clean ruthenium (0001) versus OH-terminated amorphous SiO2 (4.1 OH/nm²), initial uptake of MoCl5 after the inhibitor trimethoxy(propyl)silane (100 Pa; a full layer wherever it stays), precursor at 10 Pa by transition-state theory on r²SCAN+rVV10 (no better than guessing on published processes) (remark: this method missed its lab check on sticking probabilities; first steps on ideal surfaces, not a film's selectivity; one patch of a glass that a learned potential made; the slab has a lower form; this approach missed its lab check on selectivity; uptake on Ru(0001) may be too high; uptake on SiO2 may be too low) → log10 of the ratio of the uptake rate on Ru(0001) to that on SiO2 at 250 °C 1.0, log10 of the ratio of the uptake rate on Ru(0001) to that on SiO2 at 400 °C 1.8, log10 of the ratio of the uptake rate on Ru(0001) to that on SiO2 at 550 °C 2.2
Mg/Si co-substituted wurtzite GaN with cation-site fractions of 4.17% Mg and 4.17% Si, stress-free, one quasi-random Ga44Mg2Si2N48 cell by r²SCAN (remark: the same calculation in r2SCAN+rVV10 missed its lab check) → εxx^∞ (x ⊥ c) 5.28, ε∞ (E ∥ c) 5.43
gaseous NbF5(PH3), name: pentafluoro(phosphine)niobium by ωB97M-V//ωB97X-D3(BJ) (remark: not checked against measurements; DFT may falsely share the charge between the ion's pieces) → adiabatic IE to a weakly bound cationic complex of fragments 9.73 eV
H interstitial near the Si4O5N2–Si(001) interface, 0.9 Å into the Si from interface 1, bonded to 1 N at charge +1, bonded to 1 Si at charge -1 by HISS (remark: one site in one model; its depth differs with its charge; the same calculation in HSE06 missed its lab check) → +1/-1 trap level above the silicon valence band edge 1.26 eV